First-principles data

Task: estimate the r2SCAN+D3(BJ) result for a free-standing 2D crystal of Ge2PtS2Te2 (C2/m, no. 12) (layer count 1).
Answer: ionisation energy 6.07 eV

Task: estimate the r2SCAN+D3(BJ)-ATM result for Sc substituting for Zr in CaZrP2 (R-3m) (1 in 7).
Answer: average DOS within approximately ±0.4 eV of the Fermi level 0.178 states/eV per atom

Task: estimate the N12 result for LaYSbBi (R3m).
Answer: average DOS within approximately ±0.4 eV of the Fermi level 0.250 states/eV per atom

Task: estimate the r2SCAN+SOC result for a neutral Cu vacancy (site 2 of 3) in Sr2Cu4GeP3 (P-4m2) (40-atom cell, from the pure elements) (remark: doubtful: it includes the strain energy of another functional's geometry).
Answer: defect formation enthalpy ΔH_f 0.80 eV

Task: estimate the DFT-PBEsol result for Co4Pt2Cu (R-3m, no. 166).
Answer: lattice parameter a 2.609 Å, cell parameter along the c axis 43.59 Å, density 13.37 g/cm^3, average nearest-neighbour interatomic distance 2.503 Å and minimum nearest-neighbour distance 2.402 Å

Q: What does r2SCANh give for Cd3HgTe4 (P-4m2, no. 115)?
A: The computed max. energy gap near E_F is 1.154 eV and the computed ε(lowest unoccupied) − ε(highest occupied) is 1.154 eV.
As measured, Cd0.75Hg0.25Te (alloy, F-43m) has an optical gap of 1.03 eV (film, electrodeposited, annealed at 300 C, optical absorption).

Q: What does DFT (r2SCAN) give for the (10-10) surface of La3AuGa3Ge2 (P-62m) (18.9 Å film)?
A: The average DOS within approximately ±0.2 eV of the Fermi level is 0.432 states/eV per atom.

Q: What does optB88-vdW give for a neutral Mn-on-Hf antisite defect in HfTiMn4 (F-43m, no. 216) (24-atom cell, μ_i = μ_i(pure element)) (remark: doubtful: it includes the strain energy of another functional's geometry)?
A: The defect formation enthalpy ΔH_f is 1.54 eV.

Q: What does DFT (r2SCAN) give for a Mg atom occupying a Ta lattice site in Ta2Si (I4/mcm, no. 140) (1 out of 16)?
A: The average DOS within approximately ±0.4 eV of the Fermi level is 0.520 states/eV per atom.

Task: estimate the hybrid DFT (HSE06) result for a (11-20)-oriented ScAuIn surface (P-6m2, no. 187) (film 7.0 angstroms in thickness).
Answer: work function 4.12 eV

Task: estimate the HSEsol result for a (100)-oriented Al2BP2As surface (I-4m2, no. 119) (film 9.1 angstroms in thickness).
Answer: computed lowest direct bandgap 1.160 eV

Q: What does DFT (r2SCAN) give for a neutral Hf-on-Ti antisite defect in a sheet of Hf2TiSe6 (36-atom supercell)?
A: The ionisation energy is 5.75 eV.

Q: What does DFT-PBEsol give for Y3RhAl3Sn2 (P-62m, no. 189)?
A: The average DOS within approximately ±0.2 eV of the Fermi level is 0.270 states/eV per atom, the G_VRH is 60.56 GPa, the VRH Young's modulus is 147.9 GPa, the elastic tensor component C11 is 145.3 GPa, the elastic tensor component C12 is 48.08 GPa and the elastic tensor component C13 is 61.49 GPa.

Task: estimate the hybrid DFT (HSE06) result for Cs4BeAsP (R3m, no. 160).
Answer: V/N 42.3 A^3/atom

Q: What does DFT-PBEsol give for Zr2TeSe (Pmc2_1, no. 26)?
A: The average DOS within approximately ±0.4 eV of the Fermi level is 0.439 states/eV per atom, the G_VRH is 48.88 GPa, the VRH Young's modulus is 126.7 GPa, the ω_max(Γ) of the simulation cell is 239.8 cm⁻¹, the ν (Hill average) is 0.296 and the aggregate compressional wave velocity V_P is 4.793 km s⁻¹.

Task: estimate the DFT-PBEsol result for a Zr atom occupying a Sc lattice site in ScTiMn4 (F-43m, no. 216) (1 out of 4).
Answer: average DOS within approximately ±0.4 eV of the Fermi level 1.215 states/eV per atom, spin polarisation in the vicinity of the Fermi level 19.75 %, M_tot per cell 6.951 Bohr magnetons and maximum local spin moment 0.522 Bohr magnetons

Q: What does DFT (r2SCAN) give for a (100)-oriented ScNiCu surface (Cmcm, no. 63) (film 3.9 angstroms in thickness)?
A: The surface energy per unit area is 1.76 J/m².

Task: estimate the DFT-PBEsol result for a neutral C monovacancy (site 4 of 8) in Ta4MoSi3C8 (P3m1, no. 156) (48-atom cell, μ_i = μ_i(pure element)).
Answer: defect formation enthalpy ΔH_f 0.75 eV

Q: What does rMS-RPBEl give for Mg19AlPd8Cu4 (Cm, no. 8)?
A: The average DOS within approximately ±0.4 eV of the Fermi level is 0.332 states/eV per atom.

Q: What does BEEF-vdW give for Ni5Pt3Sn8 (C2/m, no. 12)?
A: The average DOS within approximately ±0.4 eV of the Fermi level is 0.426 states/eV per atom.

Q: What does DFT (r2SCAN) give for YbFeGe (C2/m, no. 12)?
A: The average DOS within approximately ±0.2 eV of the Fermi level is 1.810 states/eV per atom, the spin polarisation in the vicinity of the Fermi level is -64.73 % and the maximum local spin moment is 2.739 Bohr magnetons.

Q: What does hybrid DFT (HSE06) give for Cd4SnGe3As8 (C2, no. 5)?
A: The computed energy gap is 0.36 eV.

Q: What does DFT (r2SCAN) give for a neutral Ni monovacancy in CaNiSi3 (I4mm, no. 107) (25-atom supercell)?
A: The average DOS within approximately ±0.4 eV of the Fermi level is 0.286 states/eV per atom.

Q: What does PBEsol+DMFT give for Zr2VFe3 (P6_3/mmc, no. 194)?
A: The largest persistent d-electron local moment in the paramagnet is 0.780 Bohr magnetons, the largest instantaneous d-shell magnetic moment is 1.995 Bohr magnetons and the quasiparticle mass enhancement is 1.802.